DFT results

[r2SCAN meta-GGA] TaNbNiRh in #99: mean imaginary part of the interband dielectric function from 800 to 2500 nm = 50
[r2SCAN meta-GGA] Au3Ga in #63: mean imaginary part of the interband dielectric function from 800 to 2500 nm = 52
[r2SCAN meta-GGA] SrPd5Au7 in #44: mean imaginary part of the interband dielectric function from 800 to 2500 nm = 38
[r2SCAN meta-GGA] Ti5Zn2Ga5 in #12: mean imaginary part of the interband dielectric function from 800 to 2500 nm = 35
[r2SCAN meta-GGA] Tb2CdGe2 in #127: mean imaginary part of the interband dielectric function from 800 to 2500 nm = 19
[r2SCAN meta-GGA] ThCoGe in #63: mean imaginary part of the interband dielectric function from 800 to 2500 nm = 39
[r2SCAN meta-GGA] Y3PtZn3Ge2 in P-62m: mean imaginary part of the interband dielectric function from 800 to 2500 nm = 24
[r²SCAN+rVV10] La4SbTe7 in P-4m2: mean imaginary part of the interband dielectric function from 800 to 2500 nm = 3.2
[r2SCAN meta-GGA] Ti3Ru4Al in Pmmm: mean imaginary part of the interband dielectric function from 800 to 2500 nm = 13
[r2SCAN meta-GGA] Zr3RuS6 in R-3: mean imaginary part of the interband dielectric function from 800 to 2500 nm = 17
[r2SCAN meta-GGA] RuPt2Au in #166: mean imaginary part of the interband dielectric function from 800 to 2500 nm = 79
[r2SCAN meta-GGA] Pd4Ag3Sb in I4/mmm: mean imaginary part of the interband dielectric function from 800 to 2500 nm = 28
[r2SCAN meta-GGA] Ba2Pd3Au in #166: mean imaginary part of the interband dielectric function from 800 to 2500 nm = 20
[r2SCAN meta-GGA] Hf2VCo3 in #166: mean imaginary part of the interband dielectric function from 800 to 2500 nm = 41
[r2SCAN meta-GGA] YRhZnSi2 in I-4m2: mean imaginary part of the interband dielectric function from 800 to 2500 nm = 30
[r2SCAN meta-GGA] TiPd14In in #123: mean imaginary part of the interband dielectric function from 800 to 2500 nm = 55
[r2SCAN meta-GGA] La2Co2SnGeC in #8: mean imaginary part of the interband dielectric function from 800 to 2500 nm = 25
[r2SCAN meta-GGA] SrNiZnGe2 in I-4m2: mean imaginary part of the interband dielectric function from 800 to 2500 nm = 15
[r2SCAN meta-GGA] BaSi in Cmcm: mean imaginary part of the interband dielectric function from 800 to 2500 nm = 12
[r2SCAN meta-GGA] Zr3IrAl3Si2 in P-62m: mean imaginary part of the interband dielectric function from 800 to 2500 nm = 32
[r2SCAN meta-GGA] Hf4AlP in I422: mean imaginary part of the interband dielectric function from 800 to 2500 nm = 31
[r2SCAN meta-GGA] Sc4SiN2S in #187: mean imaginary part of the interband dielectric function from 800 to 2500 nm = 21
[r2SCAN meta-GGA] ScRuB2 in Pnma: mean imaginary part of the interband dielectric function from 800 to 2500 nm = 25
[r2SCAN meta-GGA] CeRhGe in Pnma: mean imaginary part of the interband dielectric function from 800 to 2500 nm = 36